Task: estimate the r²SCAN result for an O atom (neighbours Ga at 1.82 Å (which has 4 O), Zn at 1.97 Å (4 O), Zn at 2.03 Å (4 O); H at 2.29 Å; 2.29 Å from the defect) at an O vacancy holding one H (charge -1; as H on metal; the missing O was bonded to 3 In; nearest metals In at 1.6 Å, In at 1.9 Å, In at 2.1 Å, Zn at 3.0 Å and Zn at 3.3 Å) in amorphous InGaZnO4 of low density (4.75 g/cm³) (remark: not checked against measurements; a learned potential made the glass; it may ionize in a larger cell; metals trap two of the electrons, and in HSE06 such forms are almost never as stable as charge +1; without the cell's charged background, about 0.2 eV higher per unit of positive charge; with the core hole its sign may differ).
Answer: initial-state O 1s core-level binding energy shift relative to the O average in the defect-free film -0.48 eV and O 1s binding energy shift in the initial-state approximation, relative to the same atom without the defect -0.93 eV